Calculated properties

Task: estimate the DFT-LDA result for Va_{Te}^{×} in BaIn2Te4 [P4/nbm] (28-atom simulation cell, with respect to the elemental phases) (remark: doubtful: it includes the strain energy of another functional's geometry).
Answer: ΔE_f 1.85 eV

Task: estimate the HSE06 hybrid DFT result for a neutral Zr-on-Y antisite in Mg6Y2Zr [P6/mmm] (27-atom cell, from the pure elements) (remark: doubtful: it includes the strain energy of another functional's geometry).
Answer: ΔE_f 0.53 eV